Computed values

tetragonal KTlCl₄ in I4₁/a, tetragonal; PET-MAD-S 1.6 (machine-learned potential); enthalpy of formation: -1.39 eV/atom
monoclinic Cd₃Au₃Ag₂ in C2/m, monoclinic; MACE-MPA-0 (machine-learned potential); average volume per atom: 19.0 Å3/atom
tetragonal GdOCl (gadolinium oxide chloride) in P4/nmm, tetragonal; PBEsol+SOC; net magnetic moment μ: 2.32 μ_B/atom
Ag2CuAl9 in P-3m1; HSE12s; wavenumber of the lowest-lying optical phonon at the Brillouin zone centre (negative if imaginary): 44.99 cm-1